Simulation summary

Within r2SCAN with HSE06's shift, glassy Te0.4As0.26Ge0.2P0.14 (remark: a learned potential made the glass) is found to have a refractive index at 1550 nm of 4.505.

glassy Se0.37Ge0.36Si0.27 was studied in r2SCAN with HSE06's shift (remark: a learned potential made the glass), where its refractive index at 1550 nm equals 3.440.

glassy Te0.3Sb0.28Se0.22Si0.2 was studied in r2SCAN with HSE06's shift (remark: a learned potential made the glass), where its refractive index at 1550 nm equals 3.525.

Within r2SCAN with HSE06's shift, glassy Se0.5Te0.37Ge0.13 (remark: a learned potential made the glass) is found to have a refractive index at 1550 nm of 3.568.

amorphous Ge44In18Te38 was studied in r2SCAN with HSE06's shift (remark: a learned potential made the glass), where its refractive index at 1550 nm equals 4.885.

glassy Se0.4Ge0.24Te0.21Sb0.15 was studied in r2SCAN with HSE06's shift (remark: a learned potential made the glass), where its refractive index at 1550 nm equals 3.350.

Within r2SCAN with HSE06's shift, glassy Se0.88As0.12 (remark: a learned potential made the glass) is found to have a refractive index at 1550 nm of 2.715.

amorphous Ge21Si6Se52Te21 was studied in r2SCAN with HSE06's shift (remark: a learned potential made the glass), where its refractive index at 1550 nm equals 2.686.

Within r2SCAN with HSE06's shift, glassy Sb0.47Te0.4Se0.13 (remark: a learned potential made the glass) is found to have a refractive index at 1550 nm of 5.109.

glassy Te0.48Ge0.47Ag0.05 was studied in r2SCAN with HSE06's shift (remark: a learned potential made the glass), where its refractive index at 1550 nm equals 4.598.

amorphous Si19Ge15Se54S12 was studied in r2SCAN with HSE06's shift (remark: a learned potential made the glass), where its refractive index at 1550 nm equals 2.198.

glassy Se0.8Ge0.14S0.06 was studied in r2SCAN with HSE06's shift (remark: a learned potential made the glass), where its refractive index at 1550 nm equals 2.470.